Computed values

crystal, method, long-wavelength index of refraction, electronic part of the relative permittivity (εel), RI at 589 nm, Δn (long-wavelength limit), birefringence Δn at 589 nm, νd
beta-cobalt tetraborate, r²SCAN+U shifted to the HSE06 gap, 1.75, 3.05, 1.76, 0.024, 0.026, 82